isolated slab with 6 metal-atom layers built from bulk ferroelectric Pca21 Hf₀.₅Zr₀.₅O₂ in the (001) orientation, polar c axis, alternating Hf/Zr planes, Cl⁻ and H⁺ added to the positive and negative faces respectively, 1 of each per 26 Å² surface cell by r2SCAN+rVV10 (remark: not checked against measurements; rough, as the bare film leaves this phase) → ΔE per surface charge pair added by HCl uptake, vs. the bare slab (negative if favorable) -1.834 eV
a free-standing (001) film of 6 cation layers cut from polar orthorhombic (Pca21) HfO2, polar axis c, with 1 × (O replaced by N on the positive face and O replaced by F on the negative face) per 26 Å² cell by HSE06 on r2SCAN+rVV10 geometries (remark: not checked against measurements; rough, as the bare film leaves this phase) → energy change from the bare film (per pair of charges put on the faces, taking up HF and NH3 and giving off H2O, negative if favorable) 2.722 eV
isolated slab with 8 metal-atom layers built from bulk ferroelectric Pca21 ZrO₂ in the (011) orientation, polarization along c, fluorine substituted for oxygen 2:1 on both surfaces, 2 O replaced per surface per 38 Å² cell by PBEsol on r2SCAN+rVV10 geometries (remark: not checked against measurements; includes the effect of the field from its faces' net charge; it may have no barrier to the lower form; rough, as the bare film leaves this phase; only metastable) → E_sub per substitution of 2 F for one O on the pristine slab, using HF and producing H₂O (negative when energetically favoured) -1.741 eV